Simulation summary

initially clean Cu2O(111) with 2.4 nm⁻² of O replaced, each by 2 Cl, 1.24 nm² supercell by rev-vdW-DF2//r2SCAN+rVV10 (remark: a rebuilt layer, which a real surface needn't reach) => shift of the vacuum level from the unmodified surface, relative to the potential deep in the slab 0.70 eV
initially bare MgO(100) with 0.7 O per 100 Å² replaced by S, 1.41 nm² supercell by RPBE//r2SCAN+rVV10 => shift of the vacuum level from the unmodified surface, relative to the potential deep in the slab 0.45 eV
4H-SiC(000-1) with one H on each top C atom, after adsorbing 1.0 O per nm², 0.98 nm² supercell by RPBE//r2SCAN+rVV10 (remark: a rebuilt layer, which a real surface needn't reach; on the hexagonally stacked one of this polytype's two terraces; r2SCAN+rVV10 missed its lab check on level shifts) => shift of the vacuum level from the unmodified surface, relative to the potential deep in the slab 0.38 eV
Si(100) slab with I surface coverage of 5.1 atoms per square nanometre, built from the bare p(2×2) surface with buckled dimers, 1.18 nm² supercell by HSE06//r2SCAN+rVV10 (remark: r2SCAN+rVV10 missed its lab check on level shifts) => shift of the vacuum level from the unmodified surface, relative to the potential deep in the slab 0.20 eV
amorphous Si2N2O with 1.7 NH2, 3.4 OH and 3.4 NH per nm², after replacing 3.4 OH per nm² by Br, 1.18 nm² cell by RPBE//r2SCAN+rVV10 (remark: one patch of a glass that a learned potential made; the starting surface has a lower form) => shift of the vacuum level from the unmodified surface, relative to the potential deep in the slab 0.24 eV
hydroxylated monoclinic HfO2 (001) surface with 7.6 bridging OH/nm², after uptake of 0.9 HCl/nm², 1.05 nm² supercell by r2SCAN+rVV10 => shift of the vacuum level from the unmodified surface, relative to the potential deep in the slab -0.02 eV
F-modified monoclinic ZrO2(001) carrying 7.5 bridging F per nm², after each of 0.9 O per nm² was replaced by 2 F, 1.07 nm² supercell by rev-vdW-DF2//r2SCAN+rVV10 (remark: a rebuilt layer, which a real surface needn't reach) => shift of the vacuum level from the unmodified surface, relative to the potential deep in the slab 0.27 eV
previously adsorbate-free (110) face of rutile-structure GeO2 loaded with 3.7 HF per square nanometer, 1.07 nm² supercell by r2SCAN+rVV10 (remark: sensitive to the slab's thickness) => shift of the vacuum level from the unmodified surface, relative to the potential deep in the slab -0.22 eV
GaN(0001), with NH2 on three in four of the top Ga atoms and NH3 on the rest, after adsorbing 7.6 HCl per nm², 1.05 nm² cell by rev-vdW-DF2//r2SCAN+rVV10 (remark: a rebuilt layer, which a real surface needn't reach; the polar slab has an unscreened field) => shift of the vacuum level from the unmodified surface, relative to the potential deep in the slab 0.50 eV
Ge(111), with one Cl on each top Ge atom, after adsorbing 2.4 O per nm², 1.25 nm² cell by RPBE//r2SCAN+rVV10 (remark: a rebuilt layer, which a real surface needn't reach; r2SCAN+rVV10 missed its lab check on level shifts) => shift of the vacuum level from the unmodified surface, relative to the potential deep in the slab -0.06 eV
originally adsorbate-free β-Si3N4(10-10) with 2.3 × 10¹⁴ N atoms/cm² each replaced by 3 Cl, 1.32 nm² supercell by HSE06//r2SCAN+rVV10 (remark: a rebuilt layer, which a real surface needn't reach) => shift of the vacuum level from the unmodified surface, relative to the potential deep in the slab 0.18 eV
initially bare rutile SnO2(110), after replacing 4.7 O per nm² by S, 1.29 nm² supercell by r2SCAN+rVV10 (remark: sensitive to the slab's thickness) => shift of the vacuum level from the unmodified surface, relative to the potential deep in the slab -0.47 eV
clean Si0.5Ge0.5(100)-p(2×2) with asymmetric dimers after uptake of 1.6 Cl/nm², 1.23 nm² supercell by r2SCAN+rVV10 (remark: one random arrangement of the alloy; this method missed its lab check on level shifts) => shift of the vacuum level from the unmodified surface, relative to the potential deep in the slab 0.35 eV
initially adsorbate-free hexagonal La2O3(0001) bearing 7.5 adsorbed HCl per nm², 1.20 nm² supercell by rev-vdW-DF2//r2SCAN+rVV10 (remark: a rebuilt layer, which a real surface needn't reach) => shift of the vacuum level from the unmodified surface, relative to the potential deep in the slab 0.67 eV
initially unmodified, bare monoclinic WO3(001) in which 2.8 O per square nanometre have each given way to 2 Br, 1.08 nm² supercell by r2SCAN+rVV10 => shift of the vacuum level from the unmodified surface, relative to the potential deep in the slab 0.16 eV
initially bare α-Al2O3(1-102), after replacing 1.6 O per nm² by S, 1.22 nm² supercell by rev-vdW-DF2//r2SCAN+rVV10 => shift of the vacuum level from the unmodified surface, relative to the potential deep in the slab 0.67 eV
surface formed by adsorbing HCl on bare GaAs(110) at an areal density of 2.2 nm⁻², 1.35 nm² supercell by rev-vdW-DF2//r2SCAN+rVV10 (remark: r2SCAN+rVV10 missed its lab check on level shifts) => shift of the vacuum level from the unmodified surface, relative to the potential deep in the slab 0.65 eV
tetragonal SrTiO3(001) surface with SrO termination, bare to begin with, plus 9.9 adsorbed HBr per nm², 1.21 nm² supercell by HSE06//r2SCAN+rVV10 (remark: a lower structure may exist; a rebuilt layer, which a real surface needn't reach) => shift of the vacuum level from the unmodified surface, relative to the potential deep in the slab 4.59 eV
AlN(0001) with 0.75 ML F (relative to top-layer Al) and 1.0 HF nm⁻² adsorbed, 1.00 nm² supercell by rev-vdW-DF2//r2SCAN+rVV10 (remark: a rebuilt layer, which a real surface needn't reach; the polar slab has an unscreened field) => shift of the vacuum level from the unmodified surface, relative to the potential deep in the slab 0.55 eV
α-MoO3(010) (initially bare) at a coverage of 7.0 HF/nm², 1.29 nm² supercell by HSE06//r2SCAN+rVV10 (remark: a rebuilt layer, which a real surface needn't reach; the slab may be too thin) => shift of the vacuum level from the unmodified surface, relative to the potential deep in the slab -0.51 eV
α-quartz SiO2(0001) with 9.7 F per nm², after adsorbing 5.6 HF per nm², 1.44 nm² cell by r2SCAN+rVV10 (remark: a rebuilt layer, which a real surface needn't reach) => shift of the vacuum level from the unmodified surface, relative to the potential deep in the slab 0.29 eV
clean (111) surface of cubic bixbyite In2O3 following hydrogen adsorption to a coverage of 6.8 atoms/nm², 1.78 nm² supercell by RPBE//r2SCAN+rVV10 (remark: a rebuilt layer, which a real surface needn't reach; electrons probably enter the slab's conduction band, so it's sensitive to the cell and method) => shift of the vacuum level from the unmodified surface, relative to the potential deep in the slab -1.09 eV
previously adsorbate-free (110) face of rutile-structure TiO2 loaded with 3.5 HBr per square nanometer, 1.15 nm² supercell by rev-vdW-DF2//r2SCAN+rVV10 (remark: a rebuilt layer, which a real surface needn't reach; sensitive to the slab's thickness) => shift of the vacuum level from the unmodified surface, relative to the potential deep in the slab 0.43 eV